Simulation summary

YRh$_{2}$B$_{2}$C [I4/mmm, no. 139] (at 5 GPa) was studied in GGA-PBEsol, where its lowest optical phonon at the zone centre (negative if imaginary) equals 111.3 cm⁻¹.
Within PET-OMat-S (machine-learned potential), SnCdSSe [Pmmn, no. 59] is found to have a lowest optical phonon at the zone centre (negative if imaginary) of -84.76 cm⁻¹.